Calculated properties

At the DFT (PBEsol) level, AuSn4InSb4 (P2) shows a theoretical band gap of 0.00 eV.
According to DFT (LDA), LaSc6AlN8 (C2/m) has a theoretical band gap of 0.00 eV.
According to hybrid DFT (HSE06), Ba₂Zn₂In (#15) has a theoretical band gap of 0.00 eV.
According to TASK, ZrTiN₂H₂ (#99) has a theoretical band gap of 0.00 eV.